Simulation summary

* bare W(110) surface, F atom (bonded to 2 W of the surface) of the adsorbed product of the step WF6 → WF5* + F*, adsorbate coverage of 0.88 per nm²: PBEsol ΔSCF on r2SCAN+rVV10 geometries (remark: its lab check passed, but had no case like this; the product may have lower forms) BE(F 1s) relative to the Fermi edge with single-line experimental calibration 684.45 eV
* Ni(CH2CHCH2)2* dissociation to Ni(CH2CHCH2)(CH2CCH2)* + H* on Ni-terminated δ-Ni2Si(100) (cell axes ordered b < a < c): r2SCAN+rVV10//rev-vdW-DF2 (remark: the same calculation in rev-vdW-DF2 missed its lab check) activation barrier relative to the adsorbed reactant 0.80 eV, energy of the activated complex relative to the reactant in the gas phase -2.40 eV
* low-density amorphous structure of InGaZnO4 at 5.24 grams per cubic centimetre, O atom (neighbours Ga at 1.82 Å (which has 4 O), Ga at 1.85 Å (4 O), Zn at 1.94 Å (4 O)), no defects, quench #7: HSE06 ΔSCF on r2SCAN geometries (remark: not checked against measurements; a learned potential made the glass) O 1s core-level binding energy shift relative to the O average in the defect-free film 0.52 eV
* unimolecular decomposition of VO2Cl(g) to VOCl(g) and O(g): B2GP-PLYP-D3(BJ)//ωB97X-D3(BJ) (remark: not checked against measurements) D_0 6.14 eV
* reaction NO* → N* + O* on Ni/Si-terminated NiSi(010) (axes b < a < c): harmonic transition-state theory on RPBE//rev-vdW-DF2 log10(k1/s⁻¹), forward step, T = 200 °C 11.4, log10(k1/s⁻¹), forward step, T = 300 °C 11.7, log10(k1/s⁻¹), forward step, T = 400 °C 12.0, log10 of the reverse rate constant in s⁻¹ at 300 °C, per site at unit coverages -14.1
* solution-phase equilibrium SO4²⁻ + [Cd(H2O)7]²⁺ ⇌ [Cd(SO4)(H2O)5]⁰ + 2 H2O (solvent: water), ligand, in any protonation state: sulfate: ωB97M-V/SMD//B3LYP-D4 with 12 explicit outer waters plus a DLPNO-CCSD(T) correction found without them (remark: the same calculation in ωB97M-V/SMD missed its lab check; the method's mean absolute error on like measurements is 2.3 log units) lg K for complex formation at 25 °C 5.6
* Cu [Fm-3m], slip by 1/6[11-2] on (111), under 2% compressive biaxial strain in the plane: RPBE on r2SCAN geometries (remark: not checked against measurements) unstable SFE with out-of-plane relaxation only 141 mJ/m², GSFE at full slip (normal relaxation only) 35.9 mJ/m²
* diamond (C), complex of a native C interstitial and a native C interstitial, charge -1, spin 1/2, about C1 symmetry, nucleus: C with 4 C at 1.49 to 1.58 Å, 4.11 Å from the atom with the most spin: r2SCAN on HSE06 geometries (remark: in a test radical the isotropic part was over 25% off the all-electron value) A_iso(¹³C) 55.7 MHz, ¹³C anisotropic hyperfine parameter b (A∥ = a + 2b) 4.13 MHz
* interstitial O in amorphous In-Ga oxide (In:Ga = 1:2), at a site where it rests at charge 0 as a peroxide ion, with O bonded to Ga at 1.83 Å, In at 2.26 Å, and O bonded to In at 2.14 Å, In at 2.45 Å: HSE06 (remark: a learned potential made the glass; not checked against measurements, and a related check on crystals missed; a single hole may be bound too weakly; one site in one model; includes a lasting rearrangement of the glass) (1−/0) CTL below the CBM 0.86 eV, (2−/1−) CTL below the CBM 1.52 eV, (1−/0) CTL above the VBM 1.95 eV, (2−/1−) CTL above the VBM 1.29 eV
* amorphous In-Ga-Zn oxide (In:Ga:Zn = 1:3:6), O atom (bonded to 2 Ga and 1 Zn; 2.97 Å from the defect) at an O vacancy (charge 0; the missing O was bonded to 1 Ga and 3 Zn; nearest metals Zn at 2.1 Å, Zn at 2.1 Å, Zn at 2.5 Å, Ga at 2.6 Å and Ga at 3.1 Å): HSE06 on r2SCAN geometries (remark: such values missed their lab check; a learned potential made the glass) electric quadrupole coupling constant C_Q of the O-17 nucleus 4.54 MHz
* reaction HBr* → Br* + H* on Si-terminated C54-TiSi2(111) precovered with 8.8 Br per nm², in-plane cell area 1.36 nm²: harmonic transition-state theory on rev-vdW-DF2 (remark: this method missed its lab check on clean surfaces' barriers; the layer has a lower arrangement that the search missed; the surface itself rearranges; the layer rearranges into a higher form than its reference, and a lower one may exist; the search may have missed a lower arrangement of the layer; may include a further rebuilding of the surface; the layer is metastable) log10 of the reactive sticking probability at 300 °C, assuming no blocking by the layer -7.2
* reaction [Ga(H2O)6]³⁺ + C2O4²⁻ ⇌ [Ga(C2O4)(H2O)4]⁺ + 2 H2O in aqueous solution, ligand, in any protonation state: oxalate: ωB97M-V/SMD//B3LYP-D4 with 12 explicit outer waters plus a DLPNO-CCSD(T) correction found without them (remark: the same calculation in ωB97M-V/SMD missed its lab check; the method's mean absolute error on like measurements is 2.3 log units) lg K for complex formation at 25 °C 15.0
* corundum-type Ga2O3, interstitial Zn: r²SCAN r_min(Zn–O), charge state q = +2 2.04 Å
* the aqueous cleavage of the Sn-N bond of Sn(OH)3-NHSn(OH)3 (a cluster model of the oxidised surface of a nitride of Sn) by H3PO4, 3 further explicit waters, etchant at 1 mol/L, a path on which the metal first binds the new group: ωB97M-V/SMD//B3LYP-D4 (remark: this method missed its lab check; the change with temperature is unreliable; rough, as its top isn't a saddle; the metal has fewer neighbors than in many solids, so may react far more easily than its film; the metal may hold too few waters; ωB97M-V's barriers on metals are below measured ones; forms with a further bridge, which can be much lower, were left out) ΔG‡ at 80 °C (maximum rise in G from the reactants or any prior minimum) 61.0 kJ mol⁻¹, log10 of the per-bond transition state theory rate in s⁻¹ at 80 °C in 1 M etchant 3.9, ΔG‡ at 160 °C (maximum rise in G from the reactants or any prior minimum) 60.6 kJ mol⁻¹, log10 of the per-bond transition state theory rate in s⁻¹ at 160 °C in 1 M etchant 5.6
* oxygen vacancy (V_O) close to the interface between amorphous Al2O3 and amorphous SiO2, 4.1 Å into a-Al2O3 from interface 2, 3 Al neighbors, EF = E_VBM(a-Al2O3), O2 molecule reference: HSE06 (remark: one site in one model; not checked against measurements) E^f (q = 0) 6.25 eV
* gas-phase ion-pair formation e⁻ + InMe2(GeH3) → InMe(GeH3)⁺ + CH3⁻ + e⁻: B2GP-PLYP-D3(BJ)//ωB97X-D3(BJ) (remark: not checked against measurements) thermochemical threshold at 0 K 8.50 eV